Calculated properties

| formula | case | functional | remark | result |
|---|---|---|---|---|
| non-crystalline Al2O3 layer over a non-crystalline InGa3Zn2O8 underlayer | O atom (bonded to 3 Al at 1.78 to 1.81 Å; 2.6 Å from the defect's centre; 5.3 Å into the amorphous Al2O3 from the other interface) at an O vacancy with added N (charge -1; 5.4 Å into the amorphous Al2O3 from the interface) in a stack | HSE06 ΔSCF | atoms' shifts narrowly missed their lab check; one small model of the interface; includes a wider rearrangement of the stack | O 1s chemical shift relative to the same atom in the absence of the defect -0.36 eV |
| first transition state in the aqueous oxidation of the Si-P bond of SiH2(OH)-PH2 (a cluster model of phosphorus-doped silicon) by H2O2 with HF | 3 further explicit waters, etchant at 1 mol/L, its parts already together, multistep oxidation; at this point: Si-O forms and 2 H transfers | B3LYP-D4/C-PCM | - | Si-P bond distance (bond to the leaving group) 2.268 Å; unsigned wavenumber of the imaginary mode 490 1/cm; Si···O distance for the bond being formed 1.979 Å; attack angle relative to the bond to the leaving group 92 ° |
| Mo(CO)6 adsorbed on hydroxylated monoclinic HfO2(001), with 7.6 bridging OH per nm² | coverage 0.95 per nm², intact | rev-vdW-DF2//r2SCAN+rVV10 | not checked against measurements | E_slab+ads − E_slab − E_ads,free -0.53 eV |
| the aqueous cleavage of the Cd-S bond of Cd(OH)(H2O)2-SH (a cluster model of CdS) by acid hydrolysis with H3O⁺ | 3 further explicit waters, etchant at 1 mol/L, hydrolysis | LC-ωPBE-D3(BJ)/SMD//B3LYP-D4 | this method missed its lab check; the metal has fewer neighbors than in many solids, so may react far more easily than its film; the metal may hold too few waters; ωB97M-V's barriers on metals are below measured ones | activation free energy at 25 °C (largest rise from the reactants or any earlier minimum) 55.4 kJ mol⁻¹; decadic logarithm of the Eyring–Polanyi rate per bond in s⁻¹ at 25 °C with etchant at 1 mol dm⁻³ 3.1 |